Simulation summary

Q: What does r2SCAN give for NiV2O6 [P-1]?
A: The largest atomic magnetic moment is 1.58 μB, the magnetic polarization J is 0.00 T and the energy gain of the FM state over the most stable alternative spin configuration is -1 meV per magnetic atom.

Task: estimate the r2SCAN+rVV10 result for La5Ga2Bi [I4/mcm].
Answer: largest atomic magnetic moment 0.08 μB, magnetic polarization J 0.04 T, magnitude of the spin polarisation P at the Fermi energy 24 % and energy gain of the FM state over the most stable alternative spin configuration 10 meV per magnetic atom

Task: estimate the r2SCAN+rVV10 result for ordered Hf0.25Ti0.75 [P6/mmm].
Answer: largest atomic magnetic moment 0.69 μB, magnetic polarization J 0.00 T, magnitude of the spin polarisation P at the Fermi energy 0.00 % and energy gain of the FM state over the most stable alternative spin configuration -11 meV per magnetic atom

Q: What does r2SCAN give for Sc11Ga20CrO48 [P1] (remark: the magnetic order is undecided)?
A: The largest atomic magnetic moment is 2.44 μB, the magnetic polarization J is 0.04 T and the energy gain of the FM state over the most stable alternative spin configuration is 0.0 meV per magnetic atom.

Task: estimate the r2SCAN result for Zr4TaAl3 intermetallic [I4/mcm].
Answer: largest atomic magnetic moment 0.35 μB, magnetic polarization J 0.00 T, magnitude of the spin polarisation P at the Fermi energy 0.00 % and energy gain of the FM state over the most stable alternative spin configuration -11 meV per magnetic atom

Q: What does r2SCAN give for the titanium tin vanadium oxide Ti16Sn3VO40 [P1]?
A: The largest atomic magnetic moment is 0.71 μB, the magnetic polarization J is 0.00 T and the energy gain of the FM state over the most stable alternative spin configuration is -2 meV per magnetic atom.

Q: What does r2SCAN give for the calcium aluminum oxide Ca3AlO [Pm-3m] (remark: the magnetic order is undecided)?
A: The largest atomic magnetic moment is 0.20 μB, the magnetic polarization J is 0.05 T and the magnitude of the spin polarisation P at the Fermi energy is 1 %.

Task: estimate the r2SCAN result for ZrCoGa2 [I4mm] (remark: the magnetic order is undecided).
Answer: largest atomic magnetic moment 0.46 μB, magnetic polarization J 0.00 T, magnitude of the spin polarisation P at the Fermi energy 0.00 % and energy gain of the FM state over the most stable alternative spin configuration -1 meV per magnetic atom

Q: What does r2SCAN give for MnIr2 intermetallic [Cm]?
A: The largest atomic magnetic moment is 3.69 μB, the magnetic polarization J is 0.00 T, the magnitude of the spin polarisation P at the Fermi energy is 0.00 % and the energy gain of the FM state over the most stable alternative spin configuration is -329 meV per magnetic atom.

Q: What does r2SCAN give for the strontium manganese oxide Sr5Mn5O13 [P4/m]?
A: The largest atomic magnetic moment is 3.08 μB, the magnetic polarization J is 0.00 T and the energy gain of the FM state over the most stable alternative spin configuration is -51 meV per magnetic atom.

Task: estimate the r2SCAN result for IrCu intermetallic [R-3m] (remark: the magnetic order is undecided).
Answer: largest atomic magnetic moment 0.31 μB, magnetic polarization J 0.17 T, magnitude of the spin polarisation P at the Fermi energy 9 % and energy gain of the FM state over the most stable alternative spin configuration 4 meV per magnetic atom

Task: estimate the r2SCAN result for TiNiSi-type MnNiSi.
Answer: largest atomic magnetic moment 3.17 μB, magnetic polarization J 0.99 T, magnitude of the spin polarisation P at the Fermi energy 13 % and energy gain of the FM state over the most stable alternative spin configuration 53 meV per magnetic atom
Measurements on it find a saturation moment per atom of 0.773 μB (300 K, at 20 kOe).